Simulation summary

Crystal & System & Theory & Remark & Result \\
\hline
amorphous SiOCN with 11% H (modelled as Si40O40N18C10H14) & one N2 molecule & transition-state theory on r2SCAN+rVV10 & not checked against measurements; the glass is a bond-switching model; for the intact gas, which may also react with the glass; uncertain by an order of magnitude or more; a real film may be far more permeable & median log10 gas permeability over 5 cells (mol·m⁻¹·s⁻¹·Pa⁻¹, dilute limit, 25 °C) -29.5; median log10 gas permeability over 5 cells (mol·m⁻¹·s⁻¹·Pa⁻¹, dilute limit, 200 °C) -24.1; median log10 gas permeability over 5 cells (mol·m⁻¹·s⁻¹·Pa⁻¹, dilute limit, 400 °C) -21.3 \\
Si$_{32}$P$_{4}$O$_{74}$ model of phosphosilicate glass with one phosphorus atom per eight silicon atoms & one CH4 molecule & transition-state theory on PBE0-D3(BJ) on r2SCAN+rVV10 geometries & not checked against measurements; the glass is a bond-switching model; uncertain by an order of magnitude or more; a real film may be far more permeable; in some cells the gas only turns or shifts at the saddle, or counted from a lower form of the glass, or one of the path's saddles is unconfirmed, so the barrier may be too low & median log10 gas permeability over 5 cells (mol·m⁻¹·s⁻¹·Pa⁻¹, dilute limit, 25 °C) -38.8; median log10 gas permeability over 5 cells (mol·m⁻¹·s⁻¹·Pa⁻¹, dilute limit, 200 °C) -30.0; median log10 gas permeability over 5 cells (mol·m⁻¹·s⁻¹·Pa⁻¹, dilute limit, 400 °C) -25.5; median log10 gas permeability over 5 cells (mol·m⁻¹·s⁻¹·Pa⁻¹, dilute limit, 900 °C) -20.8 \\
amorphous silicon oxycarbide with 9% C and no H (modelled as Si42C10O64) & one He atom & transition-state theory on rev-vdW-DF2 on r2SCAN+rVV10 geometries & not checked against measurements; the glass is a bond-switching model; uncertain by an order of magnitude or more; a real film may be far more permeable; in some cells the top is approximate, as no saddle converged & median log10 gas permeability over 5 cells (mol·m⁻¹·s⁻¹·Pa⁻¹, dilute limit, 25 °C) -15.8; median log10 gas permeability over 5 cells (mol·m⁻¹·s⁻¹·Pa⁻¹, dilute limit, 200 °C) -14.7; median log10 gas permeability over 5 cells (mol·m⁻¹·s⁻¹·Pa⁻¹, dilute limit, 400 °C) -14.1; median log10 gas permeability over 5 cells (mol·m⁻¹·s⁻¹·Pa⁻¹, dilute limit, 900 °C) -13.5 \\
amorphous organosilicate dielectric (SiCOH) averaging 0.67 methyl groups per silicon atom (simulated as Si$_{27}$C$_{18}$O$_{45}$H$_{54}$) & one NH3 molecule, at the bottleneck of one simulation cell, centered 2.18 Å from the nearest atom of the unperturbed glass, shortest guest–host contact H···H 2.12 Å & transition-state theory on r2SCAN+rVV10 & not checked against measurements; the glass is a bond-switching model; uncertain by an order of magnitude or more; a real film may be far more permeable & log₁₀ gas permeability in mol·m/(m²·s·Pa), that cell, dilute limit, 25 °C -12.4; log₁₀ gas permeability in mol·m/(m²·s·Pa), that cell, dilute limit, 200 °C -13.1; log₁₀ gas permeability in mol·m/(m²·s·Pa), that cell, dilute limit, 400 °C -13.4 \\
amorphous hydrogenated silicon with 10 at.% hydrogen content (simulated as H$_{12}$Si$_{108}$) & one NH3 molecule & transition-state theory on r2SCAN+rVV10 & not checked against measurements; a learned potential made the glass; for the intact gas, which may also react with the glass; uncertain by an order of magnitude or more; a real film may be far more permeable; in some cells the gas only turns or shifts at the saddle, or the barrier is only a lower bound for its path, or a lower path may be missing, or the top is approximate, as no saddle converged, or what the saddle joins is unconfirmed, or another electronic state may be lower & median log10 gas permeability over 5 cells (mol·m⁻¹·s⁻¹·Pa⁻¹, dilute limit, 200 °C) -44.5; median log10 gas permeability over 5 cells (mol·m⁻¹·s⁻¹·Pa⁻¹, dilute limit, 400 °C) -35.9 \\
amorphous SiO2 of ordinary density, built by bond switching & one CH4 molecule, at one cell's bottleneck, in a ring of 7 Si and 7 O atoms, centred 2.23 Å from the nearest atom of the undisturbed glass, closest contact H to O 1.95 Å & transition-state theory on r2SCAN+rVV10 & not checked against measurements; the glass is a bond-switching model; uncertain by an order of magnitude or more; a real film may be far more permeable & log₁₀ gas permeability in mol·m/(m²·s·Pa), that cell, dilute limit, 25 °C -40.0; log₁₀ gas permeability in mol·m/(m²·s·Pa), that cell, dilute limit, 200 °C -30.9; log₁₀ gas permeability in mol·m/(m²·s·Pa), that cell, dilute limit, 400 °C -26.2; log₁₀ gas permeability in mol·m/(m²·s·Pa), that cell, dilute limit, 900 °C -21.4 \\
non-crystalline SiCN hydrogenated to 39 at.% H (cell formula Si$_{36}$N$_{22}$C$_{28}$H$_{54}$) & one Kr atom, at the migration bottleneck of one glass model, centred 1.34 Å from the nearest atom before gas insertion, tightest contact 2.40 Å from guest Kr to host H & transition-state theory on r2SCAN+rVV10 & not checked against measurements; the glass is a bond-switching model; uncertain by an order of magnitude or more; a real film may be far more permeable & log₁₀ gas permeability in mol·m/(m²·s·Pa), that cell, dilute limit, 25 °C -52.8; log₁₀ gas permeability in mol·m/(m²·s·Pa), that cell, dilute limit, 200 °C -38.6; log₁₀ gas permeability in mol·m/(m²·s·Pa), that cell, dilute limit, 400 °C -31.4 \\
amorphous TiO2 & one Ne atom, at one cell's bottleneck, in a ring of 5 Ti and 5 O atoms, centred 1.64 Å from the nearest atom of the undisturbed glass, closest contact Ne to O 2.23 Å & transition-state theory on r2SCAN+rVV10 & not checked against measurements; a learned potential made the glass; uncertain by an order of magnitude or more; a real film may be far more permeable & log₁₀ gas permeability in mol·m/(m²·s·Pa), that cell, dilute limit, 25 °C -40.8; log₁₀ gas permeability in mol·m/(m²·s·Pa), that cell, dilute limit, 200 °C -30.9; log₁₀ gas permeability in mol·m/(m²·s·Pa), that cell, dilute limit, 400 °C -25.9 \\
methylated silica glass (SiCOH) with three Si atoms per methyl group (simulation cell Si$_{30}$C$_{10}$O$_{55}$H$_{30}$) & one NH3 molecule, diffusion bottleneck in a single cell, Si13O13 ring, centred 1.11 Å from the closest atom of the pristine glass, closest contact H···H at 2.08 Å & transition-state theory on r2SCAN+rVV10 & not checked against measurements; the glass is a bond-switching model; may hold only below about 10^5 Pa; a lower path may be missing; the top is approximate, as no saddle converged; uncertain by an order of magnitude or more; a real film may be far more permeable & log₁₀ gas permeability in mol·m/(m²·s·Pa), that cell, dilute limit, 25 °C -19.9 \\
a-SiC:H with 42 at.% H (modeled as Si$_{40}$C$_{44}$H$_{60}$) & one HF molecule & transition-state theory on PBE0-D3(BJ) on r2SCAN+rVV10 geometries & not checked against measurements; the glass is a bond-switching model; uncertain by an order of magnitude or more; a real film may be far more permeable & median log10 gas permeability over 5 cells (mol·m⁻¹·s⁻¹·Pa⁻¹, dilute limit, 200 °C) -23.3; median log10 gas permeability over 5 cells (mol·m⁻¹·s⁻¹·Pa⁻¹, dilute limit, 400 °C) -20.7 \\
Si$_{32}$C$_{16}$O$_{48}$H$_{32}$ supercell representing OSG (SiCOH) with one CH$_{2}$ bridge per three oxygen bridges & one He atom, at the limiting constriction of one cell, ringed by 8 Si, 2 C and 6 O atoms, centre 2.17 Å from the nearest atom of the unperturbed matrix, nearest contact He–H at 2.20 Å & transition-state theory on r2SCAN+rVV10 & not checked against measurements; the glass is a bond-switching model; uncertain by an order of magnitude or more; a real film may be far more permeable & log₁₀ gas permeability in mol·m/(m²·s·Pa), that cell, dilute limit, 25 °C -16.9; log₁₀ gas permeability in mol·m/(m²·s·Pa), that cell, dilute limit, 200 °C -15.5; log₁₀ gas permeability in mol·m/(m²·s·Pa), that cell, dilute limit, 400 °C -14.8 \\
amorphous Si$_{36}$F$_{8}$O$_{68}$ representing fluorosilicate glass (SiOF) with 7 at.% F & one H2 molecule, at one cell's limiting aperture, a ring window of 12 Si and 12 O atoms, centered 2.5 Å from the closest atom of the undeformed glass, nearest contact H–O 2.39 Å & transition-state theory on r2SCAN+rVV10 & not checked against measurements; the glass is a bond-switching model; uncertain by an order of magnitude or more; a real film may be far more permeable & log₁₀ gas permeability in mol·m/(m²·s·Pa), that cell, dilute limit, 25 °C -13.6; log₁₀ gas permeability in mol·m/(m²·s·Pa), that cell, dilute limit, 200 °C -13.0; log₁₀ gas permeability in mol·m/(m²·s·Pa), that cell, dilute limit, 400 °C -12.7; log₁₀ gas permeability in mol·m/(m²·s·Pa), that cell, dilute limit, 900 °C -12.2 \\